{"formula": "pyrite FeS2", "sg": "Pa-3", "xc": "DFT-HSE06", "theoretical band gap [eV]": 2.18}